- H-decorated V_Si near the SiO$_2$/polar-face 4H-SiC interface, d = 0.7 Å into 4H-SiC, interface 1: SiO$_2$/Si-face 4H-SiC(0001): HISS (remark: one site in one model; a metastable level in HSE06; includes a wider rearrangement of the stack; a broken-symmetry spin state; the same calculation in HSE06 missed its lab check) +1/0 trap level above the valence band edge of 4H-SiC 0.92 eV
- aminated m-HfO$_2$(001) with 3.8 bridging NH$_2$/nm² and 3.8 bridging OH/nm², O atom (bonded to C) of intact adsorbed CO, adsorbate coverage of 0.95 per nm²: r2SCAN on r2SCAN+rVV10 geometries (remark: the surface is metastable, as it has a lower form) Bader atomic charge q(O) in the electronic ground state -1.13 e
- α-cristobalite SiO2(101) with 4.9 single silanols per nm², band of the antisymmetric Ru-C stretch of C bonded to O and Ru (one mode per cell) at the reacting site after the step O-Ru(C5H5)(CO)2* + H2O → O-Ru(OH)(CO)2* + CpH (earlier: RuCpEt(CO)2 binds at O-H and loses Et as C2H6), 1.6 nm² cell: r2SCAN+rVV10 (remark: such values missed their lab check in r2SCAN+rVV10; the product may have lower forms; less sure, as it couples to atoms that were held) harmonic frequency 537 1/cm, ω$_{harm}$ (D in place of H) 535 1/cm
- antipolar orthorhombic (Pbca) Hf0.5Zr0.5O2 with S on 1.56% of the anion sites, 0 GPa, Hf$_{16}$Zr$_{16}$O$_{63}$S quasirandom supercell, single configuration: GGA-PBEsol (remark: not checked against measurements) relative energy with respect to the ferroelectric Pca2_1 phase -15.8 meV per formula unit
- ScN (Fm-3m), fully relaxed (001)[110] shear deformation: r2SCAN meta-GGA length of the most stretched Sc–N bond at 0% shear strain 2.249 Å, length of the most stretched Sc–N bond at 1.4% shear strain 2.249 Å, length of the most stretched Sc–N bond at 3.5% shear strain 2.251 Å, length of the most stretched Sc–N bond at 7% shear strain 2.260 Å, length of the most stretched Sc–N bond at 10.5% shear strain 2.274 Å, length of the most stretched Sc–N bond at 14% shear strain 2.296 Å
- non-crystalline In-Ga oxide of metal composition In:Ga = 1:2, O atom (bonded to 1 In and 2 Ga; 3.66 Å from the defect) at interstitial H (charge +1; as a hydroxyl; nearest metals Ga at 2.3 Å, In at 2.6 Å, In at 2.6 Å, Ga at 2.7 Å and Ga at 2.7 Å): r2SCAN meta-GGA (remark: not checked against measurements; a learned potential made the glass; without the cell's charged background, about 0.2 eV higher per unit of positive charge; with the core hole its sign may differ) ΔE$_B$(O 1s, initial state) with respect to the pristine-film O average 0.14 eV, initial-state O 1s core-level shift (CLS) from the same atom's binding energy in the pristine structure -0.01 eV
- (11-20) 180° domain wall decorated with a nitrogen vacancy in wurtzite GaN, armchair inversion domain wall, charge state q = +1, areal defect density 1/(114 Å²), flat-wall motion: LDA on r2SCAN+rVV10 geometries (remark: not checked against measurements) total barrier to moving the same area of domain wall with no defect present 2.277 eV
- (CH$_3$)$_3$CNH$_2$(ads) → CH$_3$C(CH$_2$)(CH$_3$)NH$_2$(ads) + H(ads) on Ru(0001) with 1.3 nm⁻² of preadsorbed hexafluoroacetylacetonate, 1.59 nm² cell, hfac: hexafluoroacetylacetonate: RPBE//rev-vdW-DF2 (remark: the clean surface's cell may differ in width) coverage-induced shift of the transition-state energy from its clean-surface value, both relative to the gas phase -0.33 eV
- H elimination from adsorbed cyclo[CCHCHCHCH] to cyclo[CCCHCHCH]* and H* on the η2-CuAl(001) surface terminated by both Al and Cu (axes b < c < a): rev-vdW-DF2 (remark: this method missed its lab check) activation energy (E$_a$) relative to the adsorbed reactant state 1.75 eV
- amorphous phase of In-Ga-Zn-O with 2:3:1 cation stoichiometry, Ga atom (bonded to 5 O at 1.85 to 2.33 Å), defect-free, melt-quenched sample 4: HSE06 on r2SCAN geometries (remark: such values missed their lab check; a learned potential made the glass; the sign means little, as η is near 1) NQCC C_Q for Ga-71 -16.5 MHz
- hydroxylated m-ZrO$_2$(-111) surface at a bridging OH coverage of 4.5 nm⁻², band of the O-H stretch of hydrogen-bonded OH bonded to two Zr (one mode per cell) at the reacting site after the step O-H* + HfCl4 → O-HfCl3* + HCl, computational cell 1.3 nm² in area: rev-vdW-DF2 (remark: the product may have lower forms) ⟨d⟩ of the stretching bonds 0.979 Å
- baddeleyite-type (P21/c) HfO$_2$ with Ca substituting 3.12% of the cations, dopant-compensating vacancies on 1.56% of the O sites and additional uncompensated vacancies on 3.12% of the O sites, 0 GPa, Hf$_{31}$CaO$_{61}$ quasirandom supercell, single configuration: r2SCAN+rVV10 (remark: not checked against measurements; a structure wasn't relaxed in its final electronic state) shortest axis of the pseudocubic unit cell 5.092 Å, b$_{pc}$ (a$_{pc}$ ≤ b$_{pc}$ ≤ c$_{pc}$) 5.179 Å, longest pseudocubic axis 5.263 Å
- non-crystalline Ga-Zn oxide of metal composition Ga:Zn = 1:1, O atom (bonded to 2 Ga and 1 Zn at 1.80 to 1.95 Å), defect-free, melt-quenched sample 6: HSE06 on r2SCAN geometries (remark: such values missed their lab check; a learned potential made the glass) electric quadrupole coupling constant C_Q of the O-17 nucleus 5.23 MHz
- F-43m BAs containing 5.7×10²⁰ cm⁻³ of Si_B defects (1.56% of B sites), periodic neutral impurities, r2SCAN lattice of the undoped host, spin-orbit coupling neglected: TASK on r2SCAN geometries (remark: not checked against measurements) ratio of free-electron concentration to dopant concentration 1
- GaAs (F-43m) with Hg on 3.12% of the Ga sites (6.9×10²⁰ cm⁻³), periodic array of neutral dopants, at the undoped r2SCAN lattice, no spin-orbit coupling: LAK on r2SCAN geometries (remark: not checked against measurements) shift of the valence band maximum on doping, referenced to the host atomic cores 0.172 eV, spectral weight retained by the valence band edge 86 %, Hg-projected weight of the valence-band edge 5.6 %, conduction-band shift ΔE$_c$ relative to the undoped crystal, aligned at the host cores 0.035 eV, remaining spectral weight at the bottom of the conduction band 95 %, fraction of the conduction band edge state on mercury 0.4 %
- intermediate of the gas-phase ligand exchange Ni(acac)2 + Al(CH3)2Cl → Ni(acac)Cl + Al(acac)(CH3)2, triplet, with both the old and the new bonds; acac: acetylacetonate: ωB97X-D3(BJ) (remark: a ground state's spin is unsure) entropy relative to the separated reactants at 298 K and 1 bar -195.1 J/(mol K)
- an extra N atom in amorphous Ta75Si25, mean over cells, without zero-point energy: PBEsol on rescaled r2SCAN geometries (remark: not checked against measurements; the glass itself settled at a site, which makes this unsure; a most stable site has a host atom moved to another place, and a lower one may have been missed; a learned potential made the glass) solution energy per atom at the most stable site relative to N$_2$ gas -3.19 eV
- CH$_3$N(CH$_2$)CHC(CH$_2$)O* dissociation to CH$_3$N(CH)CHC(CH$_2$)O* and H* on NiSi(010) with mixed Ni/Si termination (indexed with b < a < c): optB88-vdW//rev-vdW-DF2 (remark: not checked against measurements) Δ$_r$E for separately adsorbed species 0.37 eV
- non-crystalline In-Zn oxide of metal composition In:Zn = 2:1, O atom (bonded to 3 In and 1 Zn; to 2 In and 1 Zn without the defect; 2.91 Å from the defect) at an O vacancy holding two H (charge 0; as two H on metals; the missing O was bonded to 4 In; nearest metals In at 1.7 Å, In at 2.4 Å, In at 2.4 Å, In at 2.8 Å and Zn at 3.7 Å): r2SCAN meta-GGA (remark: such values missed their lab check; a learned potential made the glass; includes a lasting rearrangement of the glass) electric quadrupole coupling constant C_Q of the O-17 nucleus -2.21 MHz, asymmetry parameter of the nuclear quadrupole interaction 0.73
- alpha-Al$_2$O$_3$, C–Mg defect pair (CAl–MgAl), charge -1, spin 1/2, about C1 symmetry, nucleus: Mg with 6 O at 1.94 to 2.10 Å, part of the defect, 2.96 Å from the atom with the most spin: DD-PBE0 on HSE06 geometries (remark: the isotropic part lacks core polarization) isotropic HFCC of magnesium-25 -0.47 MHz, axial component b of the ²⁵Mg hyperfine tensor (A$_∥$ = A$_{iso}$ + 2b) -0.18 MHz
- transition state of the gas-phase protolysis Ir(EtCp)(CO)2 + CH3OH → Ir(CH3O)(CO)2 + EtCpH, singlet path; EtCpH: 1-ethylcyclopentadiene: ωB97X-D3(BJ) length of the Ir-C bond being cleaved 2.36 Å, MBO(Ir–C) for the breaking bond 0.72, length of the H-O bond being cleaved 1.35 Å, MBO(H–O) for the breaking bond 0.29, distance between the Ir and O atoms of the bond being made 2.04 Å, BO_Mayer(Ir–O) of the forming bond 0.49
- MoOCl$_4$* + H* → MoOCl$_3$* + HCl* on Mo(321) predosed to 10.8 H per nm², slab area 1.11 × 10⁻¹⁴ cm² per cell: harmonic transition-state theory on rev-vdW-DF2 (remark: this method missed its lab check on clean surfaces' barriers; it may split as it lands; close to its periodic image, so may depend on the cell's size; the path's real top is probably higher; only an estimate, as no saddle converged; may be too fast, as any rise to the separated fragments isn't counted; further bonds break past the saddle) log10 of the forward reaction rate per site in s⁻¹ at unit coverages and 200 °C 4.5, log10 of the forward reaction rate per site in s⁻¹ at unit coverages and 300 °C 6.2, log10 of the forward reaction rate per site in s⁻¹ at unit coverages and 400 °C 7.5
- zinc-blende AlAs (F-43m), Be on Al's site next to Be on Al's site, in its lowest form at each charge: DD-r2SCAN (remark: the pair may not be bound; not checked against measurements) charge-state -2 relaxation volume, Fermi level pinned to the valence band edge -19.7 Å3, Ω$_{rel}$ for q = -2 with E$_F$ at the conduction-band minimum -13.8 Å3, formation energy shift per percent of tensile biaxial (001) strain, q = -2, at E$_F$ = E$_V$ 100 meV/%, dE^f/dε under [110] uniaxial tension, charge state -2, E$_F$ = E$_V$ 49 meV/%
- reaction NiCp(NO)* → Ni(cyclo[CCHCHCHCH])(NO)* + H* on Ni-terminated δ-Ni2Si(100) (axes b < a < c) precovered with 3.8 Cl per nm², slab area 1.05 × 10⁻¹⁴ cm² per cell: optB88-vdW//rev-vdW-DF2 (remark: the same calculation in rev-vdW-DF2 missed its lab check on clean surfaces' barriers; the layer rearranges into a higher form than its reference, and a lower one may exist; no saddle was found on the path) barrier along the proposed path, relative to the gas-phase reactant -1.04 eV, coverage-induced shift of the proposed path's energy maximum (vs. clean surface, gas-phase reference) 0.62 eV
- Si, interstitial Ca atom (Ca$_\text{i}$), charge 0, spin 1, about C3v symmetry, nucleus: Si with 4 Si at 2.31 to 2.49 Å and 1 Ca at 2.56 Å, 2.56 Å from the atom with the most spin, mean of 3 alike: r2SCAN on HSE06 geometries (remark: probably depends on the cell's size) net unpaired spin inside the atomic Voronoi polyhedron 0.029 electrons
- BN (F-43m), Gd on B's site: r2SCAN meta-GGA (remark: the spin is unsure) non-4f unpaired-electron count for net charge +1 1, non-4f unpaired-electron count for net charge 0 0.0
- wurtzite GaN with Be on 16.7% of the cation sites and Ge on 16.7% of the cation sites, stress-free, one quasi-random Ga32Be8Ge8N48 cell: r2SCAN meta-GGA (remark: the same calculation in HSE06 missed its lab check) calculated VBM–CBM gap (counting any defect levels) 2.15 eV
- Ta substituting for Cu at the (211) twin boundary in θ-CuAl2, substituting on the most compressed Cu site, one solute atom per 0.74 nm²: r2SCAN meta-GGA (remark: not checked against measurements; the solute has traded sites with a host atom; the solute relaxes over 1 Å off that site) E$_{seg}$ relative to a substitutional site in bulk CuAl$_2$ (negative if bound) -1.63 eV
- CdTe, Os on the Cd site (OsCd), total spin moment of 0 μB in the +2 charge state and 1 μB in the +1 charge state: DD-r2SCAN (2+/+) charge transition level above the VBM 0.54 eV, (2+/+) charge transition level below the CBM 1.26 eV
- clean InN(0001)-(2×2) with In adatoms, neutral P atom on N's site, slab model with a 1.30 nm² lateral cell: HSE06-D3(BJ)//r2SCAN+rVV10 (remark: r2SCAN+rVV10 missed its lab check; its electronic state is in doubt) ΔE$_{seg}$(L6→L2), negative for favourable segregation -0.64 eV
- AlI$_3$(ads) on NiAl(110) (Al/Ni-terminated, precovered with Cp at 3.7 × 10¹⁴ cm⁻²), slab area 1.64 × 10⁻¹⁴ cm² per cell: rev-vdW-DF2 (remark: this method missed its lab check on clean surfaces; an adsorbed state may be short-lived; it may split as it lands; the clean surface's cell may differ in width; it binds differently on the clean surface) ΔΔE_ads vs. clean surface (positive = weaker binding) 0.60 eV
- non-crystalline Ga-Zn oxide of metal composition Ga:Zn = 1:2, O atom (bonded to 4 Zn; 2.66 Å from the defect) at interstitial H (charge -1; as H on metal; nearest metals Zn at 1.7 Å, Zn at 1.8 Å, Zn at 1.9 Å, Zn at 2.6 Å and Zn at 3.3 Å): HSE06 on r2SCAN geometries (remark: such values missed their lab check; a learned potential made the glass; usually not the lowest form at this charge) electric quadrupole coupling constant C_Q of the O-17 nucleus 2.64 MHz